Calculations on triclinic Tl$_3$RhF$_7$ (space group P1) with r2SCAN+rVV10 yield a mean atomic spin moment of rhodium including its induced spin density of 1 Bohr magnetons.

With r2SCAN+U, we obtain for CaFe(SO4)2 (space group C2/m) a mean atomic spin moment of iron including its induced spin density of 4 Bohr magnetons.